DFT results

Formula; Symmetry; Method; Result
Fe2W2O9; Cmc21; r2SCAN+U; theoretical band gap 2.3 eV
NaFeGa4O8; Pm; r2SCAN+U; "largest atomic moment 4.02 μB; magnetisation 0.00 T; lead of parallel spins over the best other order -42 meV per magnetic atom"
NbPd3Te3; C2/m; r2SCAN+rVV10; volume 21 Å³/atom
(311)-oriented FeCoB surface; Fmmm; DFT-PBEsol; work function 5.1 eV